{"formula": "reaction [WO4]²⁻ + H2O2 ⇌ [WO3(O2)]²⁻ + H2O in aqueous solution", "case": "ligand, in any protonation state: peroxide", "xc": "ωB97M-V/SMD//B3LYP-D4 with 12 explicit outer waters", "remark": "not checked against measurements, and ωB97M-V/SMD's mean absolute error on binding constants is 1.8 log units", "log K at 25 °C": 1.6, "ΔG° of reaction at 25 °C [kJ mol⁻¹]": -9.1}